We ran r2SCAN+rVV10 on GeTeSe (C2/m) (temp. 600 K) and found that its lattice thermal conductivity is 1.1 W/(m K), its isotopically pure lattice thermal conductivity is 1.1 W/(m K), its lattice thermal conductivity in 100 nm grains is 1.0 W/(m K), its lattice thermal diffusivity is 0.75 mm²/s, its isochoric heat capacity is 1.41 MJ/(m³ K) and its heat capacity weighted anharmonic linewidth percent of frequency is 6.5.
We ran r2SCAN meta-GGA on Cd₂CaRb₂O₄ (C2/m) (temp. 300 K) and found that its lattice thermal conductivity (a) is 2.0 W/(m K), its lattice thermal conductivity (b) is 3.4 W/(m K) and its lattice thermal conductivity (c) is 2.4 W/(m K).
When FeBa₂SbS₅ (Pnma) (temp. 600 K) is calculated with r2SCAN+rVV10, the lattice thermal conductivity (a) is 0.83 W/(m K), the lattice thermal conductivity (b) is 0.89 W/(m K) and the lattice thermal conductivity (c) is 0.81 W/(m K).
When Mo₂MgO₄ (Fd-3m) (temp. 600 K) is calculated with r2SCAN+U, the lattice thermal conductivity is 12 W/(m K), the isotopically pure lattice thermal conductivity is 13 W/(m K), the lattice thermal conductivity in 100 nm grains is 7.3 W/(m K), the lattice thermal diffusivity is 3.9 mm²/s, the isochoric heat capacity is 3.17 MJ/(m³ K) and the heat capacity weighted anharmonic linewidth percent of frequency is 1.2.
When ilmenite-type MnCoO₃ (temp. 600 K) is calculated with r2SCAN+U, the lattice thermal conductivity is 8.1 W/(m K), the isotopically pure lattice thermal conductivity is 8.1 W/(m K), the lattice thermal conductivity in 100 nm grains is 5.7 W/(m K), the lattice thermal diffusivity is 2.1 mm²/s, the isochoric heat capacity is 3.92 MJ/(m³ K) and the heat capacity weighted anharmonic linewidth percent of frequency is 2.3.
When gallium antimonate (P2₁/c) (temp. 300 K) is calculated with r2SCAN meta-GGA, the lattice thermal conductivity is 20 W/(m K), the isotopically pure lattice thermal conductivity is 20 W/(m K), the lattice thermal conductivity in 100 nm grains is 12 W/(m K), the lattice thermal diffusivity is 7.2 mm²/s, the isochoric heat capacity is 2.77 MJ/(m³ K) and the heat capacity weighted anharmonic linewidth percent of frequency is 1.1.
We ran r2SCAN+rVV10 on BiCeOS₂ (P4/nmm) (temp. 300 K) (remark: metallic, and in good metals electrons carry most of the heat; the lattice part leaves out scattering by electrons, so may be too high) and found that its lattice thermal conductivity (a) is 4.2 W/(m K), its lattice thermal conductivity (b) is 4.2 W/(m K) and its lattice thermal conductivity (c) is 0.68 W/(m K).
We ran r2SCAN+U on Sr3ScCrO6 (R-3c) (at 300 K) and found that its lattice thermal conductivity is 8.0 W/(m K), its isotopically pure lattice thermal conductivity is 8.0 W/(m K), its lattice thermal conductivity in 100 nm grains is 6.1 W/(m K), its lattice thermal diffusivity is 3.2 mm²/s, its isochoric heat capacity is 2.50 MJ/(m³ K) and its heat capacity weighted anharmonic linewidth percent of frequency is 1.5.
We ran r2SCAN meta-GGA on KSi₂N₃ (Cmc2₁) (temp. 600 K) and found that its lattice thermal conductivity is 20 W/(m K), its isotopically pure lattice thermal conductivity is 20 W/(m K), its lattice thermal conductivity in 100 nm grains is 12 W/(m K), its lattice thermal diffusivity is 6.2 mm²/s, its isochoric heat capacity is 3.18 MJ/(m³ K) and its heat capacity weighted anharmonic linewidth percent of frequency is 0.88.
We ran r2SCAN meta-GGA on RbH₃P₂O₆ (P-1) (temp. 300 K) and found that its lattice thermal conductivity (a) is 1.1 W/(m K), its lattice thermal conductivity (b) is 1.3 W/(m K) and its lattice thermal conductivity (c) is 0.74 W/(m K).
When FeNa₄O₃ (Cc) (temp. 300 K) is calculated with r2SCAN+U, the lattice thermal conductivity (a) is 1.8 W/(m K), the lattice thermal conductivity (b) is 1.9 W/(m K) and the lattice thermal conductivity (c) is 1.8 W/(m K).
We ran r2SCAN meta-GGA on magnesium sulphide (R3m) (temp. 600 K) and found that its lattice thermal conductivity is 14 W/(m K), its isotopically pure lattice thermal conductivity is 15 W/(m K), its lattice thermal conductivity in 100 nm grains is 9.4 W/(m K), its lattice thermal diffusivity is 8.1 mm²/s, its isochoric heat capacity is 1.76 MJ/(m³ K) and its heat capacity weighted anharmonic linewidth percent of frequency is 1.9.